TaReSe4 (P-6m2); rev-vdW-DF2; heat of formation: -0.47 eV per atom
SrMn2B2O6 (I-42m); PBE+U; heat of formation: -2.65 eV per atom
Ag2Pb (Fm-3m); r²SCAN+D3(BJ); density of states N(E) averaged over approximately EF ± 0.2 eV: 0.393 states/eV per atom; mean magnitude of the group velocity on the Fermi surface: 10.59 10⁵ m/s
hexagonal barium titanate (P63/mmc), uniaxial [0001] strain of -2%; GGA-PBE; length of lattice vector a: 5.789 Å; c: 13.77 Å; crystallographic density Dx: 5.814 g/cm3; mean NN distance: 2.141 Å; shortest center-to-vertex distance in the O coordination polyhedron: 1.958 Å; maximum distance from O to its first-shell neighbors: 2.006 Å [experiment: unstrained BaTiO3 (hexagonal, P63/mmc): a = 5.735, c = 14.05 Å, density = 5.806 g/cm³]
WSSe, sheet; DFT-LDA; valence band maximum below the vacuum level: 5.61 eV
BiSb3Te6, two-dimensional structure, biaxial strain ε∥ = +1.5%; GGA-PBEsol; strain energy Es: 2.887 meV/atom; average in-plane stress (tensile positive): 1.083 N/m
lithium monoboride (LiB) (P63/mmc), shear strain of +6.75% between the [0001] and [1-100] directions; GGA-PBEsol; mean NN distance: 1.934 Å; shortest center-to-vertex distance in the Li coordination polyhedron: 2.313 Å; maximum distance from Li to its first-shell neighbors: 2.315 Å
LiOsSn2O6 (Fm-3m); GGA-PBE; average volume per atom: 12.3 Å^3/atom
rock-salt yttrium monoselenide (Fm-3m), P = 2 GPa; vdW-DF-cx; density of states N(E) averaged over approximately EF ± 0.2 eV: 0.478 states/eV per atom; mean magnitude of the group velocity on the Fermi surface: 8.805 10⁵ m/s
Na4CrF7 (F-43m); PBE+U; heat of formation: -2.92 eV per atom
PbPt2S2Te (P-4m2), (100) in-plane biaxial strain of +0.8%; PET-OMAD-S (machine-learned potential); average volume per atom: 24.2 Å^3/atom
SnZnSSe (P3m1); GGA-PBE (remark: without LO-TO splitting); highest phonon wavenumber at q = 0 (without LO–TO splitting): 276 1/cm